DFT results

DFT-PBEsol gives Ti at the Zn position in chalcopyrite zinc tin diphosphide (1/8 substitution) (remark: doubtful: the moment doesn't fit the electron count, so bands are partly filled on this k-mesh) a total spin magnetic moment of the cell of 1.777 Bohr magnetons and a highest spin magnetic moment among all atomic sites of 0.964 Bohr magnetons. r2SCAN+rVV10 gives Sn at the Ag position in chalcopyrite silver aluminum disulfide (1/8 substitution) (remark: doubtful: the moment doesn't fit the electron count, so bands are partly filled on this k-mesh) a total spin magnetic moment of the cell of 0.704 Bohr magnetons and a highest spin magnetic moment among all atomic sites of 0.188 Bohr magnetons. DFT-PBEsol predicts that Co substituting for Rh in Y4Rh (I-42d) (1 in 6) (remark: doubtful) has a total spin magnetic moment of the cell of 2.353 Bohr magnetons. LDA+U gives Nb at the Ge position in magnesium orthogermanate (#74) (1/4 substitution) (remark: doubtful) a total spin magnetic moment of the cell of 0.333 Bohr magnetons and a highest spin magnetic moment among all atomic sites of 0.231 Bohr magnetons. DFT (r2SCAN) predicts that Pd substituting for Au (site 3 of 3) in NiAu3 (I4/mmm) (8.33% Pd) (remark: doubtful) has a total spin magnetic moment of the cell of 0.024 Bohr magnetons, a highest spin magnetic moment among all atomic sites of 0.829 Bohr magnetons and a spin polarisation in the vicinity of the Fermi level of 1.13 %. r2SCAN-L predicts that a neutral vacancy on the O sublattice (4-fold site) in lithium superoxide (#14) (24-atom supercell) (remark: doubtful: the moment doesn't fit the electron count, so bands are partly filled on this k-mesh) has a total spin magnetic moment of the cell of 1.245 Bohr magnetons and a highest spin magnetic moment among all atomic sites of 0.429 Bohr magnetons. r2SCAN+rVV10 predicts that Lu at the Bi position in rhombohedral BFO (1/8 substitution) has a total spin magnetic moment of the cell of 0.000 Bohr magnetons and a highest spin magnetic moment among all atomic sites of 3.900 Bohr magnetons. r2SCAN+D3(BJ)-ATM gives S at the Br position in RbCaBrI2 (#11) (1/6 substitution) a total spin magnetic moment of the cell of 1 Bohr magnetons. DFT (r2SCAN) predicts that K at the Li position (site 1 of 2) in Li3IrO4 (#2) (1/18 substitution) has a total spin magnetic moment of the cell of 0.000 Bohr magnetons and a highest spin magnetic moment among all atomic sites of 0.948 Bohr magnetons. DFT (LDA) predicts that Bi at the Li position (site 2 of 2) in hexagonal dilithium peroxide (#194) (1/16 substitution) (remark: doubtful: the moment doesn't fit the electron count, so bands are partly filled on this k-mesh) has a total spin magnetic moment of the cell of 0.875 Bohr magnetons and a highest spin magnetic moment among all atomic sites of 0.337 Bohr magnetons. HSE12 gives Si at the Cd position in orthorhombic cadmium orthostannate (1/8 substitution) (remark: doubtful) a total spin magnetic moment of the cell of 0.500 Bohr magnetons and a highest spin magnetic moment among all atomic sites of 0.228 Bohr magnetons. DFT (r2SCAN) gives Br substituting for S (site 2 of 4) in RbVP2S7 (C2) (1 in 28) a total spin magnetic moment of the cell of 9 Bohr magnetons and a highest spin magnetic moment among all atomic sites of 2.221 Bohr magnetons. r2SCAN+rVV10 predicts that Fe substituting for Cu in 2H-ScCuO2 (P63/mmc) (1 in 8) has a total spin magnetic moment of the cell of 3 Bohr magnetons and a highest spin magnetic moment among all atomic sites of 2.796 Bohr magnetons. DFT (LDA) predicts that a neutral Se self-interstitial in manganese(II) selenide (#119) (32-atom supercell) has a total spin magnetic moment of the cell of 0.000 Bohr magnetons and a highest spin magnetic moment among all atomic sites of 4.453 Bohr magnetons. PBEsol+SOC predicts that H at the O position (4-fold site) in fergusonite gadolinium orthoniobate (doped with 12.5% hydrogen) has a total spin magnetic moment of the cell of 12.91 Bohr magnetons, a highest spin magnetic moment among all atomic sites of 6.677 Bohr magnetons and a largest orbital moment magnitude on any atom of 0.091 Bohr magnetons. DFT-PBEsol predicts that Mg at the Ni position in calcium nickel nitride (#131) (1/8 substitution) (remark: doubtful) has a total spin magnetic moment of the cell of 1.078 Bohr magnetons.